{"formula": "low-cristobalite SiO2(101) (single-silanol coverage: 4.9 nm⁻²)", "case": "band of the O-H stretch of hydrogen-bonded OH bonded to Si (the lower in wavenumber of 2 such; one mode per cell) at the reacting site after the step O-H* + SiMe3(NEt2) → O-SiMe2(NEt2)* + CH4, in-plane cell area of 1.6 nm²", "xc": "PBEsol", "remark": "such values missed their lab check in r2SCAN+rVV10; the product may have lower forms", "harmonic wavenumber [cm-1]": 2012}